Relaxed structures from a DFT study of EtSH adsorbed on fluorinated monoclinic ZrO2(001), with 7.5 bridging F per nm²

They can include metastable forms and reference structures, such as a clean host or a free molecule. Learned potentials proposed many of the starting structures, and made any amorphous part.

A slab (C2F16H6O56SZr32), relaxed in r2SCAN+rVV10 with the first 28 atoms held:
113
Lattice="10.2553 0 0 0 10.4642 0 0 0 31" pbc="T T F"
F 4.083 1.177 5
F 9.21 1.177 5.001
F 4.082 6.41 5.001
F 9.21 6.41 5
O 4.286 3.775 5.25
O 9.414 3.775 5.249
O 4.287 9.007 5.25
O 9.413 9.007 5.25
F 1.43 0.992 5.605
F 6.557 0.99 5.606
F 1.429 6.222 5.605
F 6.558 6.223 5.606
Zr 3.063 4.962 6.159
Zr 8.192 4.962 6.159
Zr 3.063 10.194 6.159
Zr 8.191 10.194 6.16
Zr 0.015 2.413 6.381
Zr 5.142 2.413 6.381
Zr 0.015 7.645 6.381
Zr 5.143 7.645 6.382
O 1.687 3.578 6.772
O 6.816 3.578 6.772
O 1.687 8.81 6.772
O 6.815 8.811 6.773
O 3.662 1.249 7.48
O 8.789 1.249 7.48
O 3.662 6.481 7.479
O 8.79 6.48 7.48
O 4.071 3.918 7.795
O 9.2 3.919 7.794
O 4.068 9.152 7.801
O 9.202 9.151 7.796
O 0.894 1.597 8.279
O 6.018 1.601 8.28
O 0.892 6.832 8.275
O 6.021 6.831 8.276
Zr 2.494 2.801 8.705
Zr 7.621 2.799 8.7
Zr 2.488 8.037 8.708
Zr 7.622 8.033 8.702
Zr 4.764 0.23 9.136
Zr 9.903 0.225 9.138
Zr 4.764 5.462 9.131
Zr 9.892 5.461 9.13
O 1.284 4.242 9.494
O 6.41 4.239 9.494
O 1.292 9.475 9.51
O 6.418 9.482 9.487
O 3.196 1.333 10.096
O 8.329 1.333 10.089
O 3.197 6.569 10.086
O 8.325 6.565 10.084
O 3.651 3.88 10.389
O 8.776 3.885 10.384
O 3.657 9.122 10.404
O 8.785 9.114 10.387
O 0.437 0.971 10.995
O 5.559 0.967 10.993
O 0.44 6.212 10.976
O 5.559 6.202 10.978
Zr 2.089 4.99 11.338
Zr 7.209 4.988 11.336
Zr 7.215 10.216 11.337
Zr 2.105 10.232 11.375
Zr 4.343 2.411 11.785
Zr 9.475 2.419 11.766
Zr 4.354 7.658 11.775
Zr 9.495 7.656 11.769
O 0.823 3.62 12.18
O 5.961 3.606 12.191
O 0.854 8.84 12.194
O 5.997 8.804 12.155
O 2.762 1.32 12.713
O 7.879 1.3 12.695
O 2.767 6.541 12.688
O 7.913 6.528 12.683
O 3.19 3.979 12.981
O 8.322 3.97 12.983
O 3.219 9.22 13.028
O 8.34 9.204 12.984
O 5.127 1.675 13.736
O 10.24 1.677 13.707
O 0.024 6.893 13.715
O 5.166 6.855 13.69
Zr 1.684 2.804 14.073
Zr 6.827 2.801 14.069
Zr 1.716 8.04 14.088
Zr 6.85 8.002 14.059
Zr 8.898 0.264 14.32
Zr 3.776 5.502 14.312
Zr 8.915 5.494 14.318
Zr 3.773 0.294 14.452
F 5.426 9.376 14.759
F 0.285 9.484 14.836
F 5.434 4.249 14.852
F 0.304 4.255 14.861
O 2.566 6.68 15.244
O 7.698 6.67 15.247
O 2.424 1.444 15.261
O 7.668 1.446 15.258
F 2.784 4.032 15.466
F 7.897 4.026 15.466
F 2.72 9.256 15.509
F 7.873 9.275 15.466
H 6.197 0.761 16.515
H 4.491 2.944 16.638
S 4.933 0.603 16.977
C 4.657 2.326 17.516
H 6.731 2.873 17.801
H 3.715 2.288 18.064
C 5.8 2.84 18.37
H 5.579 3.854 18.706
H 5.955 2.212 19.248

A slab (C2F16H6O56SZr32), relaxed in r2SCAN+rVV10 with the first 28 atoms held:
113
Lattice="10.2553 0 0 0 10.4642 0 0 0 31" pbc="T T F"
F 4.083 1.177 5
F 9.21 1.177 5.001
F 4.082 6.41 5.001
F 9.21 6.41 5
O 4.286 3.775 5.25
O 9.414 3.775 5.249
O 4.287 9.007 5.25
O 9.413 9.007 5.25
F 1.43 0.992 5.605
F 6.557 0.99 5.606
F 1.429 6.222 5.605
F 6.558 6.223 5.606
Zr 3.063 4.962 6.159
Zr 8.192 4.962 6.159
Zr 3.063 10.194 6.159
Zr 8.191 10.194 6.16
Zr 0.015 2.413 6.381
Zr 5.142 2.413 6.381
Zr 0.015 7.645 6.381
Zr 5.143 7.645 6.382
O 1.687 3.578 6.772
O 6.816 3.578 6.772
O 1.687 8.81 6.772
O 6.815 8.811 6.773
O 3.662 1.249 7.48
O 8.789 1.249 7.48
O 3.662 6.481 7.479
O 8.79 6.48 7.48
O 4.071 3.918 7.795
O 9.2 3.919 7.794
O 4.069 9.152 7.801
O 9.202 9.151 7.796
O 0.894 1.598 8.279
O 6.018 1.601 8.28
O 0.892 6.832 8.275
O 6.021 6.831 8.277
Zr 2.494 2.801 8.705
Zr 7.621 2.799 8.7
Zr 2.488 8.037 8.708
Zr 7.622 8.033 8.702
Zr 4.764 0.23 9.136
Zr 9.902 0.225 9.138
Zr 4.764 5.461 9.131
Zr 9.892 5.461 9.13
O 1.285 4.242 9.493
O 6.41 4.239 9.494
O 1.292 9.475 9.51
O 6.418 9.482 9.486
O 3.196 1.333 10.095
O 8.328 1.333 10.089
O 3.196 6.569 10.086
O 8.325 6.565 10.085
O 3.651 3.88 10.389
O 8.776 3.885 10.383
O 3.657 9.122 10.404
O 8.786 9.114 10.387
O 0.436 0.97 10.995
O 5.559 0.966 10.994
O 0.44 6.212 10.976
O 5.558 6.2 10.979
Zr 2.089 4.991 11.338
Zr 7.209 4.988 11.336
Zr 7.215 10.216 11.337
Zr 2.105 10.232 11.374
Zr 4.344 2.411 11.784
Zr 9.474 2.419 11.765
Zr 4.354 7.658 11.775
Zr 9.495 7.656 11.769
O 0.824 3.619 12.178
O 5.963 3.605 12.191
O 0.855 8.839 12.194
O 5.998 8.802 12.154
O 2.763 1.321 12.711
O 7.878 1.3 12.695
O 2.767 6.542 12.689
O 7.912 6.528 12.683
O 3.19 3.981 12.98
O 8.323 3.969 12.982
O 3.219 9.222 13.028
O 8.34 9.204 12.984
O 5.125 1.678 13.738
O 10.238 1.678 13.705
O 0.023 6.894 13.715
O 5.164 6.859 13.694
Zr 1.684 2.805 14.068
Zr 6.828 2.801 14.071
Zr 1.716 8.038 14.088
Zr 6.85 8.002 14.06
Zr 8.898 0.264 14.32
Zr 3.776 5.5 14.313
Zr 8.915 5.494 14.319
Zr 3.772 0.294 14.451
F 5.437 4.252 14.848
F 5.432 9.385 14.757
F 0.288 9.486 14.835
F 0.31 4.257 14.86
O 2.561 6.674 15.245
O 7.698 6.669 15.246
O 2.413 1.437 15.255
O 7.668 1.443 15.258
F 2.794 4.02 15.468
F 7.9 4.025 15.464
F 2.726 9.251 15.51
F 7.877 9.273 15.467
H 6.194 0.779 16.518
H 4.564 2.968 16.717
S 4.935 0.602 16.982
C 4.616 2.303 17.576
H 2.487 2.003 17.721
H 5.467 2.58 18.198
C 3.313 2.328 18.353
H 3.108 3.347 18.681
H 3.363 1.683 19.231

A slab (C2F16H6O56SZr32), relaxed in r2SCAN+rVV10 with the first 28 atoms held:
113
Lattice="10.2553 0 0 0 10.4642 0 0 0 31" pbc="T T F"
F 4.083 1.177 5
F 9.21 1.177 5.001
F 4.082 6.41 5.001
F 9.21 6.41 5
O 4.286 3.775 5.25
O 9.414 3.775 5.249
O 4.287 9.007 5.25
O 9.413 9.007 5.25
F 1.43 0.992 5.605
F 6.557 0.99 5.606
F 1.429 6.222 5.605
F 6.558 6.223 5.606
Zr 3.063 4.962 6.159
Zr 8.192 4.962 6.159
Zr 3.063 10.194 6.159
Zr 8.191 10.194 6.16
Zr 0.015 2.413 6.381
Zr 5.142 2.413 6.381
Zr 0.015 7.645 6.381
Zr 5.143 7.645 6.382
O 1.687 3.578 6.772
O 6.816 3.578 6.772
O 1.687 8.81 6.772
O 6.815 8.811 6.773
O 3.662 1.249 7.48
O 8.789 1.249 7.48
O 3.662 6.481 7.479
O 8.79 6.48 7.48
O 4.071 3.918 7.795
O 9.2 3.919 7.794
O 4.069 9.152 7.801
O 9.202 9.151 7.796
O 0.894 1.597 8.279
O 6.018 1.601 8.28
O 0.892 6.832 8.275
O 6.021 6.831 8.276
Zr 2.494 2.801 8.705
Zr 7.621 2.799 8.7
Zr 2.488 8.037 8.708
Zr 7.622 8.033 8.702
Zr 4.764 0.23 9.136
Zr 9.903 0.225 9.138
Zr 4.764 5.462 9.131
Zr 9.892 5.461 9.13
O 1.284 4.242 9.494
O 6.41 4.239 9.494
O 1.292 9.475 9.51
O 6.418 9.482 9.487
O 3.196 1.333 10.095
O 8.329 1.333 10.089
O 3.197 6.569 10.086
O 8.325 6.565 10.084
O 3.651 3.88 10.389
O 8.776 3.885 10.384
O 3.657 9.122 10.403
O 8.785 9.114 10.387
O 0.437 0.971 10.995
O 5.559 0.967 10.993
O 0.441 6.213 10.976
O 5.559 6.202 10.977
Zr 2.089 4.99 11.338
Zr 7.209 4.988 11.336
Zr 7.215 10.216 11.337
Zr 2.106 10.232 11.374
Zr 4.343 2.411 11.785
Zr 9.475 2.42 11.766
Zr 4.354 7.658 11.774
Zr 9.496 7.656 11.769
O 0.823 3.621 12.18
O 5.961 3.607 12.192
O 0.854 8.84 12.194
O 5.997 8.804 12.155
O 2.762 1.32 12.713
O 7.879 1.3 12.694
O 2.767 6.541 12.688
O 7.913 6.528 12.683
O 3.19 3.979 12.981
O 8.322 3.97 12.983
O 3.219 9.221 13.027
O 8.34 9.205 12.984
O 5.128 1.675 13.736
O 10.24 1.677 13.707
O 0.024 6.893 13.715
O 5.167 6.854 13.689
Zr 1.684 2.804 14.073
Zr 6.827 2.801 14.069
Zr 1.716 8.04 14.088
Zr 6.85 8.002 14.059
Zr 8.898 0.265 14.319
Zr 3.777 5.502 14.311
Zr 8.915 5.494 14.318
Zr 3.773 0.294 14.452
F 5.425 9.375 14.758
F 0.284 9.484 14.835
F 5.433 4.249 14.854
F 0.304 4.255 14.861
O 2.567 6.681 15.244
O 7.698 6.67 15.246
O 2.424 1.445 15.261
O 7.669 1.446 15.258
F 2.783 4.033 15.466
F 7.897 4.027 15.466
F 2.719 9.257 15.509
F 7.872 9.276 15.466
H 6.199 0.759 16.508
H 4.469 2.938 16.635
S 4.937 0.604 16.974
C 4.667 2.328 17.513
H 6.744 2.891 17.729
H 3.743 2.289 18.091
C 5.832 2.856 18.327
H 5.613 3.872 18.662
H 6.018 2.236 19.205

A slab (C2F16H6O56SZr32), relaxed in r2SCAN+rVV10 with the first 28 atoms held:
113
Lattice="10.2553 0 0 0 10.4642 0 0 0 31" pbc="T T F"
F 4.083 1.177 5
F 9.21 1.177 5.001
F 4.082 6.41 5.001
F 9.21 6.41 5
O 4.286 3.775 5.25
O 9.414 3.775 5.249
O 4.287 9.007 5.25
O 9.413 9.007 5.25
F 1.43 0.992 5.605
F 6.557 0.99 5.606
F 1.429 6.222 5.605
F 6.558 6.223 5.606
Zr 3.063 4.962 6.159
Zr 8.192 4.962 6.159
Zr 3.063 10.194 6.159
Zr 8.191 10.194 6.16
Zr 0.015 2.413 6.381
Zr 5.142 2.413 6.381
Zr 0.015 7.645 6.381
Zr 5.143 7.645 6.382
O 1.687 3.578 6.772
O 6.816 3.578 6.772
O 1.687 8.81 6.772
O 6.815 8.811 6.773
O 3.662 1.249 7.48
O 8.789 1.249 7.48
O 3.662 6.481 7.479
O 8.79 6.48 7.48
O 4.071 3.918 7.795
O 9.2 3.919 7.794
O 4.069 9.152 7.801
O 9.202 9.151 7.796
O 0.894 1.598 8.279
O 6.016 1.603 8.282
O 0.892 6.832 8.277
O 6.02 6.833 8.278
Zr 2.494 2.801 8.704
Zr 7.622 2.799 8.701
Zr 2.488 8.036 8.708
Zr 7.622 8.033 8.702
Zr 4.764 0.23 9.136
Zr 9.902 0.225 9.138
Zr 4.765 5.461 9.131
Zr 9.891 5.461 9.131
O 1.285 4.243 9.494
O 6.412 4.241 9.493
O 1.292 9.476 9.509
O 6.421 9.486 9.483
O 3.196 1.334 10.094
O 8.328 1.333 10.089
O 3.197 6.569 10.087
O 8.325 6.565 10.085
O 3.651 3.88 10.389
O 8.777 3.884 10.385
O 3.656 9.121 10.404
O 8.788 9.113 10.386
O 0.436 0.969 10.996
O 5.556 0.962 10.998
O 0.439 6.21 10.979
O 5.556 6.196 10.981
Zr 2.088 4.991 11.339
Zr 7.21 4.986 11.338
Zr 7.217 10.216 11.337
Zr 2.104 10.232 11.372
Zr 4.344 2.415 11.782
Zr 9.473 2.418 11.769
Zr 4.355 7.656 11.774
Zr 9.496 7.658 11.77
O 6.003 8.793 12.143
O 0.826 3.617 12.178
O 5.966 3.6 12.187
O 0.858 8.837 12.194
O 2.765 1.319 12.709
O 7.878 1.299 12.694
O 2.765 6.542 12.691
O 7.915 6.527 12.683
O 3.191 3.981 12.981
O 8.324 3.97 12.985
O 3.218 9.223 13.029
O 8.341 9.206 12.981
O 5.121 1.686 13.745
O 10.236 1.68 13.711
O 0.023 6.899 13.722
O 5.16 6.864 13.693
Zr 1.684 2.802 14.071
Zr 6.831 2.796 14.076
Zr 1.717 8.04 14.092
Zr 6.854 8.001 14.056
Zr 8.891 0.265 14.327
Zr 3.778 5.502 14.311
Zr 8.916 5.492 14.32
Zr 3.781 0.294 14.434
F 5.447 9.402 14.724
F 5.445 4.266 14.84
F 0.305 9.496 14.838
F 0.315 4.261 14.861
O 2.564 6.679 15.248
O 7.688 6.658 15.245
O 2.422 1.436 15.251
O 7.655 1.435 15.255
F 2.797 4.023 15.47
F 7.909 4.017 15.473
F 2.758 9.253 15.523
F 7.899 9.252 15.462
H 4.287 2.899 16.78
S 4.839 0.584 17.069
H 6.02 2.607 17.052
C 5.011 2.372 17.398
H 3.587 0.466 17.547
C 4.853 2.704 18.868
H 5.018 3.773 19.02
H 3.848 2.467 19.218
H 5.57 2.156 19.48
